Calculated properties

With PBEsol, we obtain for S occupying Ti sites at the (011) twin plane in C54 TiSi2 (solute coverage 0.88 nm⁻², axes a < b < c) (remark: not checked against measurements) a segregation energy from the same sort of site in bulk TiSi2 (negative if bound) at the most stable site of -0.76 eV.